DFT results

Mg2ScZn6 in P6/mmm, #191 by DFT-LDA => formation energy -0.2 eV/atom
Sr2Ag4AlPbGe2 in C2, #5 by HSE => formation energy -0.3 eV/atom
ordered Hg0.4Zn0.6S0.6Se0.4 in R3m, #160 by r2SCAN+D3(BJ) (remark: doubtful: it includes the strain energy of another functional's geometry) => formation energy -0.6 eV/atom
ordered GaTe0.25Se0.75 in Pm, #6 by PET-OMAD-S+D3(BJ) (machine-learned potential) => formation energy -0.4 eV/atom
Ba2CuAgCd2S5 in Cm, #8 by HSE => formation energy -1.2 eV/atom
Cd2SSe in Cm by vdW-DF2 => formation energy -0.7 eV/atom
AuCu2Sn in Amm2, #38 by DFT-LDA (remark: doubtful: it includes the strain energy of another functional's geometry) => formation energy 0.0 eV/atom
Cs2LiAlF6 in P-3m1 by GGA-PBEsol => formation energy -3.2 eV/atom
ordered Al0.25In0.25Ga0.5OF in Amm2, #38 by vdW-DF2 => formation energy -2.5 eV/atom
ScZrRh2 in Fm-3m by HSE => formation energy -1.1 eV/atom
CoMgSb in F-43m, #216 by MACE-MPA-0 (machine-learned potential) => formation energy -0.2 eV/atom
RbKPdBr4 in Pmmm by GGA-PBEsol => formation energy -1.3 eV/atom